Calculated properties

| Crystal | Symmetry | Functional | E_f [eV/atom] |
|---|---|---|---|
| Be₂PtS₃ | P4̄m2, tetragonal | r2SCAN | -1.0 |
| K2IBr | R-3m | PBE | -1.6 |
| YZrCl₇ | R3, rhombohedral | r²SCAN+D4 | -2.3 |
| LuNi3Ge2 | P6/mmm | PBE | -0.5 |
| Li₄TiO₄ (lithium orthotitanate) | Cmcm, orthorhombic | PBE | -2.4 |
| ZrTiFe4 | F-43m | r2SCAN | -0.2 |
| WRh₃ | P6₃/mmc, hexagonal | r2SCAN | -0.3 |
| NbOs | Pm3̄m, cubic | r2SCAN | -0.2 |